Calculated properties

We ran r2SCAN+rVV10 on the etch step (*N)2(*NH)SiF + HF(g) → (*N)2SiF2···*NH2 (HF adding across the Si-N back bond (to *NH); biaxially strained by +2%) on β-Si3N4(0001) with 6.0 NH2 and 6.0 NH per nm² (1.56 nm² cell) and found that its zero-point vibrational energy (ZPVE) correction to the barrier height from the adsorbed state is 0.03 eV, its ZPE(TS) − ZPE(separated reactants) is 0.10 eV, its ZPE correction to the reactant adsorption energy is 0.07 eV and its ΔZPE of reaction, from isolated reactants to product is 0.14 eV.

We ran r2SCAN+rVV10 on the etch step (*O)2(*S)SiF + H2O(g) → (*O)2SiF(OH) + *SH (H2O breaking the Si-S back bond; S in place of one of the site's O neighbours) on OH-terminated SiO2(101) (α-cristobalite, single silanols, 4.9 OH nm⁻²) (1.63 nm² cell) and found that its zero-point vibrational energy (ZPVE) correction to the barrier height from the adsorbed state is -0.14 eV, its ZPE(TS) − ZPE(separated reactants) is -0.04 eV, its ZPE correction to the reactant adsorption energy is 0.11 eV and its ΔZPE of reaction, from isolated reactants to product is 0.03 eV.

We ran r2SCAN+rVV10 on the etch step (*Si)3SiCl + Cl(g) → (*Si)2SiCl2 + *Si• (Cl• breaking the Si-Si back bond) on Si(111) terminated with one Cl per outermost Si atom (1.15 nm² cell) (remark: its electronic state is in doubt; the etchant has already bound at the start; the saddle may be that of another motion) and found that its zero-point energy (ZPE) contribution to the barrier height, relative to the path's starting point is -0.02 eV.

We ran r2SCAN+rVV10 on the reaction NH3(g) + CH3* → NH2* + CH4(g) (exchange with a surface group; the molecule's H atom bonds to the surface group's C atom, and the rest of the molecule stays on the surface) at a surface Sc atom next to Ga on H-passivated GaN(0001), except at the reaction site (H on three top atoms in four, a neighbouring Ga bears H, 1.05 nm² cell) and found that its ZPE(TS) − ZPE(adsorbed state) is -0.12 eV, its ΔZPE of the transition state relative to the separated reactants is 0.02 eV, its zero-point energy correction to the adsorption energy before reaction is 0.14 eV and its change in the reaction energy on including ZPE, for separated reactants going to separated products is 0.10 eV.

We ran r2SCAN+rVV10 on the reaction Ga(CH3)3(g) → Ga(CH3)2* + CH3* (dissociative adsorption; Ga(CH3)2 goes to the As atom and CH3 to the In atom) at two bonded surface atoms (bare In and bare As) on clean InAs(110) surface (1.57 nm² cell) and found that its ZPE(TS) − ZPE(adsorbed state) is 0.00 eV, its ΔZPE of the transition state relative to the separated reactants is 0.05 eV, its zero-point energy correction to the adsorption energy before reaction is 0.05 eV and its ΔZPE of reaction (separated reactants → product) is 0.04 eV.

We ran r2SCAN+rVV10 on the reaction O-H* + Hf(OtBu)4 → O-Hf(OtBu)3* + tBuOH (first ligand exchange) on hydroxylated monoclinic HfO2(-111) surface with terminal and bridging OH densities of 2.3 and 2.3 nm⁻², respectively (1.31 nm² cell) (remark: crowded by its periodic images) and found that its ZPE(TS) − ZPE(adsorbed state) is -0.11 eV and its ΔZPE of the transition state relative to the separated reactants is -0.12 eV.

When the reaction O-H* + Ir(acac)3 → O-Ir(acac)2* + Hacac (first ligand exchange) on hydroxylated α-Al2O3 substrate, (0001) face, bridging OH site density 15.3 nm⁻² (1.37 nm² cell) is calculated with r2SCAN+rVV10 (remark: crowded by its periodic images), the ZPE(TS) − ZPE(adsorbed state) is -0.02 eV.

We ran r2SCAN+rVV10 on the reaction SiH3CH3(g) → SiH2CH3* + H* (dissociative adsorption) at the two atoms of one dimer (bare Ge and bare Ge) on otherwise Cl-covered Ge(001)-2×1 (2.56 nm² cell) and found that its ZPE(TS) − ZPE(adsorbed state) is -0.06 eV, its ΔZPE of the transition state relative to the separated reactants is -0.01 eV, its zero-point energy correction to the adsorption energy before reaction is 0.04 eV and its ΔZPE of reaction (separated reactants → product) is 0.05 eV.

When the reaction O-H* + Ta(NtBu)(NEt2)3 → O-Ta(NtBu)(NEt2)2* + HNEt2 (first ligand exchange) on a-InGaZnO4 with 6.9 OH/nm² (1.16 nm² cell) is calculated with r2SCAN+rVV10 (remark: crowded by its periodic images; one patch of a glass that a learned potential made), the ZPE(TS) − ZPE(adsorbed state) is -0.05 eV and the ΔZPE of the transition state relative to the separated reactants is -0.04 eV.

When the etch step *RuO3 + *F → RuO3F(g) (the Ru is an adatom, and takes F from the terrace) on Ru(0001) at a terrace loading of 4.0 F/nm² (1.01 nm² cell) is calculated with r2SCAN+rVV10 (remark: other bonds change too), the zero-point correction to the activation barrier is -0.02 eV.

We ran r2SCAN+rVV10 on the reaction PH2* → PH* + H* (decomposition of an adsorbed fragment; the group's H moves to a surface Si atom that is three or more bonds from its site, and its P atom bonds to a surface Si atom that is two bonds from its site) at the two atoms of one dimer (Si-PH2 and Si-H) on otherwise adsorbate-free Si(001) 2×1 surface with one C atom in the subsurface directly under the adsorption site (2.36 nm² cell) and found that its zero-point correction to the activation barrier (from an intermediate) is -0.11 eV.

When the reaction BCl3(g) + H* → BCl2* + HCl(g) (exchange with a surface group; the two bonds swap partners) at a surface Ge atom next to Si on H-passivated Si(001)-(2×1) (2.36 nm² cell) is calculated with r2SCAN+rVV10, the ZPE(TS) − ZPE(adsorbed state) is -0.07 eV, the ΔZPE of the transition state relative to the separated reactants is -0.06 eV, the zero-point energy correction to the adsorption energy before reaction is 0.01 eV and the change in the reaction energy on including ZPE, for separated reactants going to separated products is -0.04 eV.

When the etch step *PtF2 + *F → PtF3(g) (the Pt is an adatom, and takes F from the terrace) on Pt(111) with 0.9 F per nm² on its terrace (1.07 nm² cell) is calculated with r2SCAN+rVV10 (remark: its electronic state is in doubt), the zero-point correction to the activation barrier is -0.02 eV.

We ran r2SCAN+rVV10 on the reaction RuO4 → RuO3* + O* (dissociative adsorption) on clean (111) surface of Al (1.10 nm² cell) (remark: other bonds change too; the saddle covers only a later part of the step) and found that its zero-point-energy correction to the energy barrier from the initial state of the path is -0.05 eV and its ΔZPE of the transition state relative to the separated reactants is -0.01 eV.

When the reaction O-H* + SnMe(NMe2)3 → O-SnMe(NMe2)2* + HNMe2 (first ligand exchange) on hexagonal wurtzite ZnO(0001) surface hydroxylated with 5.6 bridge-bonded OH per nm² (1.08 nm² cell) is calculated with r2SCAN+rVV10 (remark: the polar slab has an unscreened field), the ZPE(TS) − ZPE(adsorbed state) is -0.10 eV, the ΔZPE of the transition state relative to the separated reactants is -0.06 eV, the zero-point energy correction to the adsorption energy before reaction is 0.04 eV and the change in the reaction energy on including ZPE, for separated reactants going to separated products is 0.09 eV.

We ran r2SCAN+rVV10 on the ligand transfer O* + SOCl2 → O-SOCl* + Cl*, which hands Cl to a top Sn atom (originally bonded to 5 O) on bare rutile SnO2(110) (1.29 nm² cell) (remark: sensitive to the slab's thickness) and found that its ΔE_ZPE for the barrier measured from the adsorbed state is -0.01 eV, its zero-point correction to the apparent activation barrier, measured from the separated reactants is 0.01 eV, its zero-point correction to the adsorption energy before reaction is 0.02 eV and its ΔZPE of reaction (separated reactants → product) is 0.05 eV.

When the reaction Cl* + H* → HCl(g) (recombinative desorption) at neighbouring atoms of two dimers in one row (Si-Cl and Si-H) on otherwise bare Si(001)-2×1 with one Ga atom paired with the first atom in its dimer (2.36 nm² cell) is calculated with r2SCAN+rVV10, the zero-point correction to the activation barrier is -0.09 eV and the ZPE correction to the reaction energy, with separated products as the final state is -0.08 eV.

When the reaction Sb (adatom) + Si (top layer) → Sb (top layer) + Si (adatom) (an adatom's exchange into the top layer) on clean Si(001)-2×1, strained by −3.0% in its plane (2.22 nm² cell) is calculated with r2SCAN+rVV10, the zero-point correction to the activation barrier is -0.03 eV and the zero-point energy correction to the reaction energy is 0.00 eV.

We ran r2SCAN+rVV10 on the reaction C2H5* + H* → C2H6(g) (recombinative desorption) at an adatom and the nearest rest atom (N-C2H5 and Ga-H) on otherwise hydrogen-covered (0001) surface of GaN in its (2 × 2) reconstruction with nitrogen adatoms (1.05 nm² cell) (remark: the reference surface relaxed to a lower form) and found that its zero-point correction to the activation barrier is -0.23 eV and its ZPE correction to the reaction energy, with separated products as the final state is 0.01 eV.

We ran r2SCAN+rVV10 on the etch step ClF3(g) → ClF2 (near the surface, with no covalent bond to it) + F (on 1 B), where the ClF2 is held as an anion (ClF3 breaking its Cl-F bond) on monolayer h-BN (1.35 nm² cell) and found that its zero-point vibrational energy (ZPVE) correction to the barrier height from the adsorbed state is -0.06 eV, its ZPE(TS) − ZPE(separated reactants) is -0.05 eV, its ZPE correction to the reactant adsorption energy is 0.01 eV and its ΔZPE of reaction, from isolated reactants to product is -0.07 eV.

When the reaction (O)2TiCl2* + H2O → (O)2TiCl(OH)* + HCl (co-reactant's ligand exchange; following O-H* + TiCl4 → O-TiCl3* + HCl and then O-H* + O-TiCl3* → (O)2TiCl2* + HCl; the grafted Ti is bonded to two O of the surface) on hydroxylated (001) surface of anatase TiO2, bearing 4.7 terminal OH groups per square nanometre (1.28 nm² cell) is calculated with r2SCAN+rVV10, the ZPE(TS) − ZPE(adsorbed state) is -0.09 eV, the ΔZPE of the transition state relative to the separated reactants is 0.03 eV, the zero-point energy correction to the adsorption energy before reaction is 0.12 eV and the change in the reaction energy on including ZPE, for separated reactants going to separated products is -0.06 eV.

We ran r2SCAN+rVV10 on the ligand transfer F* + GaCl3 → Cl* + GaFCl2, which hands Cl to a top Ga atom (originally bonded to 3 F and 2 O) on fluorinated β-Ga2O3(010), with 11.6 F per nm² (1.37 nm² cell) (remark: the surface is metastable, as it has a lower form) and found that its ΔE_ZPE for the barrier measured from the adsorbed state is -0.02 eV, its zero-point correction to the apparent activation barrier, measured from the separated reactants is 0.02 eV and its zero-point correction to the adsorption energy before reaction is 0.04 eV.

We ran r2SCAN+rVV10 on the reaction H2 → H* + H* (dissociative adsorption) on clean (111) surface of Rh (0.99 nm² cell) (remark: r2SCAN+rVV10's magnetism here may be an artefact) and found that its ZPE(TS) − ZPE(adsorbed state) is -0.05 eV, its ΔZPE of the transition state relative to the separated reactants is 0.02 eV, its zero-point energy correction to the adsorption energy before reaction is 0.07 eV and its ΔZPE of reaction (separated reactants → product) is 0.05 eV.

When the etch step Br2(g) → Br (on 1 Al and 1 N) + Br (on 1 Al) (Br2 breaking its Br-Br bond) on clean (10-10) facet of AlN (0.93 nm² cell) is calculated with r2SCAN+rVV10, the zero-point vibrational energy (ZPVE) correction to the barrier height from the adsorbed state is -0.02 eV, the ZPE(TS) − ZPE(separated reactants) is 0.00 eV, the ZPE correction to the reactant adsorption energy is 0.01 eV and the ΔZPE of reaction, from isolated reactants to product is -0.01 eV.